Simulation summary

Within PBEsol, a gallium-on-tin substitution (GaSn) (site 2 of 2) in intermetallic MgSn₃ (I4/mmm) (1 in 24) is found to have a substitution energy of 0.02 eV.

Within HSEsol, a (100) slab of intermetallic Fe₂Co₃Ni₂ (about 8 Å thick (on the ordered crystal's own axes), with Mn for the outermost Fe) is found to have a density of states within about 0.2 eV of the Fermi level of 0.309 states/eV per atom, a spin polarisation near the Fermi level of -9.52 % and a largest spin moment on one atom of 4.176 μB.

The (100) facet of In₂Ga₂S₃Se₃ (C2) (19.0 Å film) was studied in mBEEF, where its electron affinity equals 5.53 eV.

Sc₆Te₅ (scandium telluride) (C2/m) was studied in PBEsol, where its density of states within about 0.4 eV of the Fermi level equals 0.905 states/eV per atom and its highest zone-centre vibration of the computed cell equals 233.2 cm⁻¹.